Simulation summary

- C14H19BrO4 in P21: r²SCAN+rVV10 mean Bader charge (C) 0.27 e, mean Bader charge (H) 0.04 e, mean Bader charge (O) -1.12 e, mean Bader charge (Br) -0.18 e
- simple cubic elemental antimony: r²SCAN+rVV10 absorption of a small sphere in water (400 to 700 nm) 2.7 μm²/μm³, absorption of a small sphere in water (700 to 1350 nm) 0.81 μm²/μm³
- Ca2Al(OH)6I·2H2O in P1: r²SCAN+rVV10 mean electron mass 0.48 m_e
- TaRhS4 in Pmn21: r²SCAN+rVV10 elastic constant (C44) 4.5 GPa, elastic constant (C55) 15.9 GPa, elastic constant (C66) 53.7 GPa
- Y3RhIr2ZnIn2 in Amm2: r2SCAN interband ε2 (3 eV) 14, interband ε2 (5 eV) 8.0
- Cr(BF4)2 in C2/m: r²SCAN+U+rVV10 mean Bader basin volume (Cr) 11.3 Å³, mean Bader basin volume (B) 1.0 Å³, mean Bader basin volume (F) 13.8 Å³
- Mn3Al5 in Cmmm: r2SCAN shear modulus 86.0 GPa, Young's modulus 200 GPa, Poisson ratio 0.16, density 4.40 g/cm³, hydrostatic bulk modulus 99.1 GPa, universal anisotropy index 0.31
- Zr2NiAu3Al2 in P3m1: r2SCAN resistivity times mean free path along worst axis 47.5 ×10⁻¹⁶ Ω m²
- PbGe(PO4)2 in C2/m: r²SCAN shifted to the HSE06 gap onset of direct absorption at 1 per μm 6.59 eV, calculated onset above band gap 0.46 eV, onset of direct absorption at 10 per μm 6.71 eV, direct absorption at 589 nm 0.00 per μm, efficiency of an ideal solar cell 0.5 μm thick by direct absorption 0.0 %
- Ni2HfGa in Fm-3m: r2SCAN elastic constant (C11) 218 GPa, elastic constant (C12) 155 GPa, elastic constant (C44) 44.4 GPa
- TaPd2Pt4 in C2/m: r2SCAN states at the Fermi level per eV per atom of its element (Ta 5d) 0.65, states at the Fermi level per eV per atom of its element (Pd 4d) 0.41, states at the Fermi level per eV per atom of its element (Pt 5d) 0.68
- LaVF6 in Fm-3m: r²SCAN+U energy of formation -3.77 eV/atom